Simulation summary

Calculations on Al1 Ga1 In1 P3 in Cm with PBE yield a Ga2AlP3–In2AlP3 mixing energy (Imm2 endmembers as reference) of 6.354 meV atom⁻¹.